Calculated properties

## Ga5As2Sb3 (Imm2)
DFT-PBEsol results
formation energy: -0.2 eV per atom